DFT results

O vacancy filled by one H in amorphous In-Ga-Zn oxide, In:Ga:Zn atomic ratio 2:1:2, Fermi level at E_c, μ referenced to ½E[O2] and ½E[H2] by HISS (remark: a learned potential made the glass; not checked against measurements) → standard deviation over sites of the formation energy (charge +1) 0.40 eV
gas-phase formation of IrClF5 and AlCl2F from IrF6 and AlCl3 via ligand exchange by PW6B95-D3(BJ)//ωB97X-D3(BJ) (remark: not checked against measurements; strong spin-orbit coupling is left out) → reaction enthalpy at 298 K -63.6 kJ/mol
wurtzite GaN [P63mc], Ge on Ga's site next to interstitial H, net spin 1 μB at charge +1 and 0 μB at charge 0, in a metastable form at charge 0 by DD-r2SCAN (remark: one charge is never the lowest (negative U); the pair isn't bound at some charges) → transition level above valence band (+1/0) 2.75 eV, transition level below conduction band (+1/0) 0.94 eV
ZrN [Fm-3m], in shear on (001) along [110], other stresses relaxed by r²SCAN → strain normal to the plane (at 21% shear strain) 1.4 %, strain normal to the plane (at 24.5% shear strain) 2.2 %, strain normal to the plane (at 28% shear strain) 3.3 %, strain normal to the plane (at 31.5% shear strain) 4.8 %, strain normal to the plane (at 35% shear strain) 6.7 %
clean Mo(110), Cl atom (bonded to 3 Mo of the surface) of the adsorbed product of the step HfCl4 → HfCl3* + Cl*, adsorbed at an areal density of 0.89/nm² by RPBE ΔSCF on r2SCAN+rVV10 geometries (remark: not checked against measurements; the product may have lower forms) → core-level Cl 2p3/2 binding-energy shift (relative to Cl bonded to Hf in gaseous HfCl4, after adding the adsorbate-free surface's work function) -2.16 eV
Pca21 Hf0.5Zr0.5O2(001) capacitor with LaO-terminated LaNiO3(001) electrodes under short-circuit boundary conditions, 8 cation planes thick, ordered alloy, cubic perovskite LaNiO3 strained to fit the film, abrupt single-domain model, polarization counted from cubic fluorite, at the interface that the polarization points toward by r2SCAN+rVV10 (remark: not checked against measurements; the electrode is strained by up to 6.2%; an electrode reconstructed) → areal density of contacts from the film's Hf to the electrode's O 7.6 per nm², shortest length of contacts from the film's Hf to the electrode's O 2.10 Å, mean length of contacts from the film's Hf to the electrode's O 2.13 Å, areal density of contacts from the film's Zr to the electrode's O 7.6 per nm², shortest length of contacts from the film's Zr to the electrode's O 2.12 Å, mean length of contacts from the film's Zr to the electrode's O 2.14 Å
Ir adatom on porous free-standing graphene lacking one six-atom ring, the 6 dangling-bond edge atoms each capped by one F by r2SCAN+rVV10 (remark: this method missed its lab check; the highest hop lies on one face, not in the crossing) → energy relative to the free atom (at the transition state for passing through) -0.33 eV, energy relative to bulk Ir (at the transition state for passing through) 7.25 eV, energy relative to an adatom on the pristine sheet (at the transition state for passing through) 0.86 eV
phosphorus replacing nickel at a Σ5 (210)[001] symmetrical tilt boundary in CsCl-structured NiAl, with 5.45 solute atoms per square nanometre by r²SCAN (remark: the solute changed the boundary's structure) → shortest P-Ni distance 2.18 Å, shortest P-Al distance 2.31 Å, Bader charge of the P solute -1.51 e, expansion normal to the boundary, relative to the clean one 0.35 Å
amorphous SiO2 with 4.1 OH/nm², (tert-butyl)(dimethylamino)dimethylsilane adsorbed, 1.45 nm² surface unit cell, gas-phase pressure of 10 Pa by transition-state theory on r2SCAN+rVV10 (remark: not checked against measurements; one patch of a glass that a learned potential made; the slab has a lower form) → log10 of the equilibrium fractional coverage by the intact molecule, ignoring reactions (250 °C) -5.8
wurtzite Al0.75Sc0.25N:Hf with 6.25% cation-site substitution and 2.08% of cation sites vacant for charge compensation, (0001) film, -3% epitaxial strain, one Al32Sc12Hf3N48 SQS supercell, single-domain state by r²SCAN (remark: not checked against measurements) → piezoelectric constant e33 1.75 C/m², piezoelectric constant e31 -0.75 C/m², piezoelectric constant e15 -0.44 C/m², piezoelectric constant e31,f of a clamped film -1.60 C/m²
Si(111) with a full monolayer of H in on-top sites, band of the antisymmetric C-H stretch of CH3 bonded to C (6 modes per cell) at the reacting site after the step Si-H* + Hf(NEtMe)4 → Si-Hf(NEtMe)3* + HNEtMe, cell covering 1.2 square nanometres by r2SCAN+rVV10 (remark: the product may have lower forms) → harmonic wavenumber (intensity-weighted mean) 3091 cm-1, anharmonic wavenumber (Morse estimate) 2962 cm-1, harmonic wavenumber with D in place of H 2289 cm-1
transition state of the gas-phase protolysis WH2Cp2 + CH3OH → WH2(CH3O)Cp + CpH, on the S = 0 spin surface by ωB97X-D3(BJ) → magnitude of the imaginary frequency 1313 cm-1, total Hirshfeld charge on the first reactant's atoms 0.03 e